{"compound": "Pb3Lu5", "space_group": "#193", "method": "r2SCAN meta-GGA", "states at the Fermi level per eV per atom of its element (Lu 5d)": 0.68, "states at the Fermi level per eV per atom of its element (Lu 4f)": 0.001, "states at the Fermi level per eV per atom of its element (Pb 6s)": 0.008, "states at the Fermi level per eV per atom of its element (Pb 6p)": 0.075}
{"compound": "BaCaPt2Sn2", "space_group": "P-3m1", "method": "r2SCAN meta-GGA", "elastic constant (C11) [GPa]": 134, "elastic constant (C12) [GPa]": 58.0, "elastic constant (C13) [GPa]": 42.3, "elastic constant (C33) [GPa]": 70.0, "elastic constant (C44) [GPa]": 21.3, "elastic constant (C14) [GPa]": 4.4}
{"compound": "RuCr2Ta3", "space_group": "#123", "method": "r2SCAN meta-GGA", "interband ε2 (3 eV)": 25, "interband ε2 (5 eV)": 15}
{"compound": "Sr5Pa3O12", "space_group": "P-62m", "method": "r2SCAN meta-GGA", "net magnetic moment [μB per atom]": 0.1}
{"compound": "NbZrTe4", "space_group": "#12", "method": "r2SCAN+rVV10", "states at the Fermi level per eV per atom of its element (Zr 4d)": 0.67, "states at the Fermi level per eV per atom of its element (Nb 4d)": 1.48, "states at the Fermi level per eV per atom of its element (Te 5s)": 0.010, "states at the Fermi level per eV per atom of its element (Te 5p)": 0.23}
{"compound": "Ni10LaSi2", "space_group": "#129", "method": "r2SCAN meta-GGA", "electrons per atom (filled shells, Si 3p)": 3.1, "band centre from the Fermi level (filled shells, Si 3p) [eV]": -4.62}
{"compound": "Tl3ScB2O6", "space_group": "#164", "method": "r2SCAN meta-GGA", "electrons per atom (filled shells, Tl 6s)": 1.7, "band centre from the valence band top (filled shells, Tl 6s) [eV]": -3.51, "electrons per atom (filled shells, Tl 6p)": 0.7, "band centre from the valence band top (filled shells, Tl 6p) [eV]": -3.20, "electrons per atom (filled shells, Sc 3d)": 1.2, "band centre from the valence band top (filled shells, Sc 3d) [eV]": -3.60}
{"compound": "TmKCs2F6", "space_group": "#225", "method": "HSE06 hybrid DFT", "remark": "4f levels left out", "calculated band gap [eV]": 8.8}
{"compound": "Ag3GeP7", "space_group": "#11", "method": "HSE06 hybrid DFT", "calculated least direct gap [eV]": 0.84, "calculated band gap with spin-orbit coupling [eV]": 0.77}
{"compound": "C3H10ClN3S", "space_group": "P-1", "method": "r2SCAN+rVV10", "elastic constant (C11) [GPa]": 33.1, "elastic constant (C12) [GPa]": 12.6, "elastic constant (C13) [GPa]": 14.9, "elastic constant (C22) [GPa]": 34.7, "elastic constant (C23) [GPa]": 8.1, "elastic constant (C33) [GPa]": 34.3}
{"compound": "Ga6PdCa2", "space_group": "#12", "method": "r2SCAN meta-GGA", "electrons per atom (filled shells, Pd 4d)": 9.3, "band centre from the Fermi level (filled shells, Pd 4d) [eV]": -3.66, "electrons per atom (filled shells, Ga 4s)": 1.2, "band centre from the Fermi level (filled shells, Ga 4s) [eV]": -6.21, "electrons per atom (filled shells, Ga 4p)": 2.3, "band centre from the Fermi level (filled shells, Ga 4p) [eV]": -3.33}
{"compound": "YLa3Ba4Te8", "space_group": "#166", "method": "r2SCAN+rVV10", "wavelength (dip in reflectance) [nm]": 630, "reflectance (dip in reflectance) [%]": 9}
{"compound": "Ca2RuAl3", "space_group": "P63/mmc", "method": "r2SCAN meta-GGA", "bulk modulus [GPa]": 75}
{"compound": "SnIn2Br6", "space_group": "#146", "method": "r2SCAN+rVV10 shifted to the HSE06 gap", "refractive index at long wavelengths": 2.16, "electronic permittivity": 4.65, "refractive index at 589 nm": 2.26, "birefringence at long wavelengths": 0.008, "birefringence at 589 nm": 0.013, "Abbe number": 14}
{"compound": "Mo3Y2O12", "space_group": "#32", "method": "r2SCAN shifted to the HSE06 gap", "refractive index at 589 nm (along a)": 1.94, "refractive index at 589 nm (along b)": 1.94, "refractive index at 589 nm (along c)": 1.98, "experimental value": "Mo3Y2O12 (phase not stated): refractive index 2.03 (at 589 nm, in the basal plane), refractive index 2.031 (at 589 nm, along c)"}
{"compound": "Lu2Ba2O5", "space_group": "#46", "method": "r2SCAN meta-GGA", "mean Bader charge (Ba) [e]": 1.53, "mean Bader charge (Lu) [e]": 2.10, "mean Bader charge (O) [e]": -1.45}
{"compound": "PaO2F", "space_group": "#156", "method": "r2SCAN meta-GGA", "hole mass (in the ab plane) [m_e]": 3.8, "hole mass (along c) [m_e]": 0.60}
{"compound": "AlAs3S5Cl4", "space_group": "P21/m", "method": "r2SCAN+SOC", "valence spin splitting [meV]": 0.00, "valence spin splitting coefficient α [eV Å]": 0.00, "conduction spin splitting [meV]": 0.00, "conduction spin splitting coefficient α [eV Å]": 0.00}
{"compound": "AlGaIrCa", "space_group": "#36", "method": "r2SCAN meta-GGA", "resistivity times mean free path along worst axis [×10⁻¹⁶ Ω m²]": 39.4}
{"compound": "ordered GaI0.8Br0.2", "space_group": "#79", "method": "r2SCAN+rVV10 shifted to the HSE06 gap", "refractive index at long wavelengths": 2.81, "electronic permittivity": 7.88, "refractive index at 589 nm": 3.28, "birefringence at long wavelengths": 0.001, "birefringence at 589 nm": 0.008, "onset of direct absorption at 1 per μm [eV]": 1.89}
{"compound": "NaTbSi2O6", "space_group": "P-1", "method": "r2SCAN meta-GGA", "hole mass (along a) [m_e]": 1.4, "hole mass (at 12° from b) [m_e]": 25}
{"compound": "K2S2O7", "space_group": "C2/c", "method": "r2SCAN meta-GGA", "shear modulus [GPa]": 12.7, "Young's modulus [GPa]": 32.9, "Poisson ratio": 0.30, "density [g/cm³]": 2.58, "hydrostatic bulk modulus [GPa]": 25.7, "universal anisotropy index": 1.7, "experimental value": "density 2.512 g/cm³ (monoclinic)"}
{"compound": "Ir3Ru2Ni", "space_group": "#11", "method": "r2SCAN meta-GGA", "states at the Fermi level [per eV per atom]": 0.87}
{"compound": "WNiPb2O6", "space_group": "#225", "method": "r2SCAN+U", "volume [Å³ per atom]": 13}
{"compound": "Cu2Rb3Br2Cl5", "space_group": "#139", "method": "HSE06 hybrid DFT", "calculated band gap [eV]": 0.3}
{"compound": "Y2Pd3AuSn4", "space_group": "P-4m2", "method": "r2SCAN meta-GGA", "bulk modulus [GPa]": 101}
{"compound": "UMgBa3S6", "space_group": "#167", "method": "r2SCAN+rVV10", "sizes of spin moments (with spin-orbit coupling, U) [μB]": 1.73, "net spin moment (with spin-orbit coupling) [μB per formula unit]": 1.85}
{"compound": "SnMn2KBr8", "space_group": "#147", "method": "r2SCAN+U+rVV10", "effective density of valence states at 300 K [per cm³]": 6.5e+20, "distance to the next valence band of its spin [eV]": 0.72, "distance to the valence top of the other spin [eV]": 0.49}
{"compound": "In4Pd5Zr", "space_group": "#123", "method": "r2SCAN meta-GGA", "width of hyperbolic range [eV]": 0.00, "mean interband ε2 from 800 to 2500 nm": 35}
{"compound": "BiAc3K4O8", "space_group": "#166", "method": "r2SCAN meta-GGA", "field gradient Vzz (Bi) [×10²¹ V/m²]": 0.52, "field gradient's asymmetry (Bi)": 0.00, "quadrupole coupling size (Bi) [MHz]": 5.35, "highest NQR line (Bi) [MHz]": 0.891, "field gradient Vzz (Ac) [×10²¹ V/m²]": 44.5, "field gradient's asymmetry (Ac)": 0.25}
{"compound": "GaPt2Zr2", "space_group": "#15", "method": "r2SCAN meta-GGA", "states at the Fermi level per eV per atom of its element (Zr 4d)": 1.32, "states at the Fermi level per eV per atom of its element (Pt 5d)": 0.31, "states at the Fermi level per eV per atom of its element (Ga 4s)": 0.036, "states at the Fermi level per eV per atom of its element (Ga 4p)": 0.45}
{"compound": "MnSn5Br12", "space_group": "C2/m", "method": "r2SCAN+U+rVV10", "site moments (Mn) [μB]": 4.58}